| crystal | case | theory | maximum site-projected spin moment [μ_B] |
|---|---|---|---|
| VTeSe | sheet, two layers, turned 180°, Se over V | vdW-DF | 0.988 |
| ClCrP | sheet, 2L, θ = 180°, P atop Cl | HSE06 hybrid DFT | 2.880 |